Computed values

Task: estimate the DFT (r2SCAN) result for Hf impurity at the Sigma 11 (113) symmetric tilt boundary about [1-10] in fcc Cu (solute swapped for a Cu atom 2.2 Å from the plane of the boundary, one per 0.85 nm² of boundary area) (remark: this method missed its lab check).
Answer: E_seg vs. substitutional solute in bulk Cu (E_seg < 0: segregation favored) -0.11 eV

Q: What does RPBE give for interfacial Au in the Cu(111)/Ta-TaN(0001) coincidence interface (Ta-terminated TaN, WC structure type) (area per solute 0.66 nm², supercell with 4:3 surface cells, rotation angle 30°, in-plane strains in TaN of -0.6% and -0.6%) (remark: not checked against measurements; an idealized interface, with no sites tried inside the TaN)?
A: The segregation energy at the most stable site, relative to a substitutional site in bulk Cu (negative = favorable segregation) is -0.10 eV.